{"formula": "NbWSe4", "sg": "P-6m2", "case": "neutral W vacancy, 24-atom cell, from the pure elements", "xc": "rev-vdW-DF2", "remark": "doubtful: it includes the strain energy of another functional's geometry", "formation energy [eV]": 4.36}
{"formula": "SrAgSeF", "sg": "P4/nmm, no. 129", "case": "(1 0 0) face, 4.2 Å slab", "xc": "HSE06@PBE", "computed smallest direct gap [eV]": 1.950}
{"formula": "CdZn₂SeTe₂", "sg": "P3m1, no. 156", "case": "(112̄0) face, 4.3 Å slab", "xc": "DFT (PBEsol)", "ionization energy [eV]": 5.55}
{"formula": "HfTiH₄", "sg": "R3̄m, no. 166", "case": "Ti-site Fe, 1 out of 4", "xc": "DFT (PBE)", "substitution energy [eV]": 2.26}